Calculated properties

Task: estimate the optB88-vdW result for Pd2 Ta1 in Immm.
Answer: average DOS within approximately ±0.4 eV of the Fermi level 0.586 states/eV per atom

Q: What does PBEsol give for Sr4BiTe2Br in I4/mmm (remark: doubtful)?
A: The electron band mass is 0.34 m_e.